Simulation summary

| compound | symmetry | system | method | remark | isotropic ⁹¹Zr HFCC [MHz] |
|---|---|---|---|---|---|
| wurtzite AlN | P6<sub>3</sub>mc | C<sub>N</sub>–Zr<sub>Al</sub> complex, charge +1, spin 1/2, about C3v symmetry, nucleus: Zr with 3 N at 2.04 Å and 1 C at 2.10 Å, part of the defect, 2.1 Å from the atom with the most spin | DD-PBE0 on HSE06 geometries | the isotropic part is numerically unsure by about 3 MHz; the isotropic part lacks core polarization | -318 |
| monoclinic ZrO2 | P21/c | Cl on O's site next to Nb on Zr's site, charge +1, spin 1/2, on the O site with 3 Zr at a mean 2.09 Å, about C1 symmetry, nucleus: Zr with 7 O at 2.04 to 2.26 Å, 3.35 Å from the atom with the most spin | DD-PBE0 on HSE06 geometries | hardly checked against measurements for such a metal; the isotropic part is numerically unsure by about 3 MHz; the isotropic part lacks core polarization | -12.0 |
| ordered Hf<sub>0.5</sub>Zr<sub>0.5</sub>O<sub>2</sub> | Pc | La<sub>Hf</sub>–V<sub>O</sub> complex, polar orthorhombic phase, Hf and Zr in alternate (001) planes, charge -2, spin 1/2, on the O site with 2 Hf and 1 Zr at a mean 2.11 Å, about C1 symmetry, nucleus: Zr with 7 O at 2.04 to 2.33 Å, 6.19 Å from the atom with the most spin | PBEsol on HSE06 geometries | hardly checked against measurements for such a metal; much of the isotropic part may be the PAW potential's error; the isotropic part is numerically unsure by about 3 MHz; the orbital term is left out, and may be large; the isotropic part lacks core polarization | 5.40 |
| ZrSiO4 | I41/amd | La on Zr's site next to interstitial H, charge -1, spin 1/2, about C1 symmetry, nucleus: Zr with 8 O at 2.15 to 2.36 Å, with the most spin | DD-PBE0 on HSE06 geometries | hardly checked against measurements for such a metal; this charge is never the stable one; much of the isotropic part may be the PAW potential's error; the isotropic part is numerically unsure by about 3 MHz; the orbital term is left out, and may be large; the isotropic part lacks core polarization | 178 |